DFT (PBEsol) run on Ba4Bi2S (space group I4/mmm, no. 139) finished: mean electron effective mass = 0.08 m_e